Calculated properties

Os-enriched APB on (1 1 1) with fault vector 1/2[1 -1 1] in CsCl-type OsAl / r2SCAN + Landauer transport (remark: this method missed its lab check on pure metals' clean boundaries) / RA product 3.59 fΩ m² / electron reflection coefficient R (mean) 83.2 % / Landauer–Büttiker conductance per unit area 0.2318 ×10¹⁵ S/m²
a-InGaZnO4 (cooling rate 3 K/ps), O atom (neighbours Ga at 1.90 Å (which has 4 O), In at 2.20 Å (7 O), In at 2.21 Å (6 O), In at 2.57 Å (6 O); 3.27 Å from the defect) at an O vacancy (charge 0; the missing O was bonded to 2 Ga and 1 Zn; nearest metals Ga at 1.4 Å, Zn at 1.4 Å, Ga at 2.1 Å, Zn at 3.5 Å and Zn at 3.6 Å), 1 eV broadening, energy scale calibrated to ZnO's measured peak / r2SCAN with half a core hole (remark: such values missed their lab check; a learned potential made the glass) / rising-edge energy at 0.25 Mb in the O K-edge absorption spectrum 531.64 eV / absorption-weighted mean photon energy ⟨E⟩ at the O K edge from 528 to 548 eV 538.35 eV / O K-edge XAS peak position (1st of 2 peaks) 533.1 eV / energy position of oxygen K-edge XANES peak 2 of 2 538.6 eV
dissociative electron ionisation of isolated TiH4 to TiH3⁺ + H + 2e⁻ (cation rearranged) / B2GP-PLYP-D3(BJ)//ωB97X-D3(BJ) (remark: not checked against measurements) / thermochemical threshold Eth(0 K) 9.27 eV
hexagonal lanthana in P-3m1, Ta at an interstitial site (Ta_i), with the pure elements as reservoirs / HSE06 hybrid DFT (remark: a lower state may be missing; an unsure finite-size correction; a hybrid suits this metal reservoir poorly; not checked against measurements) / formation energy with the Fermi level at midgap 0.66 eV / stable charge state q at midgap EF 5 e / formation energy (charge +5, Fermi level at VBM) -12.52 eV
gas-phase TS for protolytic formation of SiH3NHNH2 from SiH3N(CH3)2 and N2H4 with release of HN(CH3)2, singlet path / ωB97X-D3(BJ) / Si···N separation in the bond undergoing cleavage 1.89 Å / Si-N Mayer bond order (breaking bond) 0.76 / H···N separation in the bond undergoing cleavage 1.33 Å / H-N Mayer bond order (breaking bond) 0.44 / bond-forming Si···N distance 2.04 Å / Mayer bond order of the forming Si-N bond 0.62
silicon nitride wet-etch step in which aqueous HF with H3PO4 breaks the Si-N bond of the model cluster SiF3-NHSiH3, 3 further explicit waters, etchant at 1 mol/L, its parts already together, associative path / ωB97M-V/C-PCM//B3LYP-D4 (remark: this method missed its lab check; the change with temperature is unreliable; rough, as its top isn't a saddle; ωB97M-V's Si-N barriers are far below those from measured etch rates) / base-10 logarithm of the per-bond Eyring rate in s⁻¹ at 80 °C and a pre-associated etchant concentration of 1 mol L⁻¹ 4.2 / base-10 logarithm of the per-bond Eyring rate in s⁻¹ at 160 °C and a pre-associated etchant concentration of 1 mol L⁻¹ 4.1
gas-phase electron-impact dissociative ionization e + AsH2I → AsHI⁺ + H + 2e / r2SCAN-D4//ωB97X-D3(BJ) (remark: not checked against measurements) / thermochemical threshold Eth(0 K) 11.41 eV
Gd impurity replacing Hf at the 180° DW on (010) in the polar o-phase (Pca2_1) of HfO2, with the tetragonal pattern kept and the polar layers in register, charge -1, defect at (0, 0, 0) of the non-polar parent's cell, one defect per 53 Å² of wall / r2SCAN+rVV10 / smallest Gd bond length, most stable domain-wall configuration 2.17 Å / q_Bader(Gd) at the most stable domain-wall site 2.21 e / smallest Gd bond length, lower-energy domain 2.18 Å / AIM charge of Gd (Bader partitioning) in the domain of lowest energy 2.20 e